Task: estimate the r2SCAN meta-GGA result for PbMgS2 (R-3m).
Answer: electron eff. mass (ab plane) 0.49 m₀ and electron effective mass along [001] 0.22 m₀

Task: estimate the r2SCAN meta-GGA result for K2ReO3 (P63/mcm).
Answer: electron eff. mass (ab plane) 41 m₀ and electron effective mass along [001] 12 m₀

Task: estimate the r2SCAN meta-GGA result for coesite (SiO2) (C2/c).
Answer: electron effective mass at 18° from the normal to the ab plane 0.48 m₀, me* at 18° from a 0.48 m₀ and me*[010] 0.49 m₀
Experiment gives SiO2 (amorphous) an electron mass of 0.5 m_e (film, tunnelling effective mass, thermally grown thin oxide, Fowler-Nordheim tunnelling).

Q: What does r2SCAN+rVV10 give for C5H13ClN2O2 (P21)?
A: The me*[010] is 3.9 m₀ and the me* along a is 6.9 m₀.

Q: What does r2SCAN meta-GGA give for Sr3Sm2UN6 (C2/m)?
A: The electron effective mass at 13° from the normal to the ab plane is 2.1 m₀, the me*[010] is 2.2 m₀ and the me* at 13° from a is 2.3 m₀.

Q: What does r2SCAN+U give for NaFeCr2O8 (C2/m)?
A: The me*[010] is 1.2 m₀ and the me* (6° from a*) is 12 m₀.

Q: What does r2SCAN meta-GGA give for LaBiCu2O2S2 (P4mm)?
A: The electron eff. mass (ab plane) is 0.23 m₀ and the electron effective mass along [001] is 0.97 m₀.

Task: estimate the r2SCAN meta-GGA result for AuGeAs (C2).
Answer: me* (4° from a*) 0.45 m₀ and me* perpendicular to that axis 0.11 m₀

Task: estimate the r2SCAN meta-GGA result for ferroelastic K3Na(SeO4)2.
Answer: me* (5° from a*) 0.56 m₀, me*[010] 0.57 m₀ and effective mass of electrons at an angle of 5° to the crystallographic c axis 0.63 m₀

Q: What does r2SCAN+rVV10 give for AuPaBr6 (P-1)?
A: The me* along a is 22 m₀.

Task: estimate the r2SCAN+U result for CoMnWO6 (P-31c).
Answer: electron eff. mass (ab plane) 2.0 m₀ and electron effective mass along [001] 6.3 m₀

Q: What does r2SCAN+rVV10 give for Cs4Y3UTe8 (R-3m)?
A: The electron eff. mass (ab plane) is 0.43 m₀ and the electron effective mass along [001] is 0.62 m₀.

Task: estimate the r2SCAN+rVV10 result for Rb3CeBi2Se6 (C2/m).
Answer: me* along a 0.62 m₀, me*[010] 0.67 m₀ and electron effective mass perpendicular to the ab plane 11 m₀

Q: What does r2SCAN meta-GGA give for Th2N2Se (P-3m1)?
A: The electron eff. mass (ab plane) is 0.57 m₀ and the electron effective mass along [001] is 0.74 m₀.

Task: estimate the r2SCAN+rVV10 result for CsRbTeSe (P3m1).
Answer: electron eff. mass (ab plane) 1.6 m₀ and electron effective mass along [001] 0.13 m₀

Task: estimate the r2SCAN+rVV10 result for Ba2ZnSbP (P21/m).
Answer: me*[010] 0.45 m₀, me* (19° from a*) 0.52 m₀ and effective mass of electrons at an angle of 19° to the crystallographic c axis 0.96 m₀

Task: estimate the r2SCAN+U result for PbNiF6 (R-3).
Answer: electron eff. mass (ab plane) 0.80 m₀ and electron effective mass along [001] 0.71 m₀

Q: What does r2SCAN meta-GGA give for CaO2 (C2/c)?
A: The effective mass of electrons at an angle of 26° to the crystallographic c axis is 0.69 m₀, the me*[010] is 3.0 m₀ and the me* (26° from a*) is 8.7 m₀.

Task: estimate the r2SCAN+rVV10 result for TlAgZrCl6 (P-31c).
Answer: electron eff. mass (ab plane) 1.9 m₀ and electron effective mass along [001] 1.8 m₀

Q: What does r2SCAN meta-GGA give for Cu3(P2O7)2 (P-1)?
A: The electron effective mass me* at 22° to [1−10] is 11 m₀ and the electron effective mass me* at 2° to [01−1] is 33 m₀.

Q: What does r2SCAN+rVV10 give for Eu(OH)Br·2H2O (P4/nmm)?
A: The electron eff. mass (ab plane) is 0.44 m₀ and the electron effective mass along [001] is 0.41 m₀.

Q: What does r2SCAN meta-GGA give for BiMgRuO6 (P-31c)?
A: The electron eff. mass (ab plane) is 1.2 m₀ and the electron effective mass along [001] is 11 m₀.

Task: estimate the r2SCAN+rVV10 result for gamma-NaAsSe2 (Pc).
Answer: electron effective mass along [001] 0.26 m₀, me*[010] 0.64 m₀ and me* along a 41 m₀

Q: What does r2SCAN meta-GGA give for K2LiBe2F7 (P-421m)?
A: The electron eff. mass (ab plane) is 0.64 m₀ and the electron effective mass along [001] is 0.67 m₀.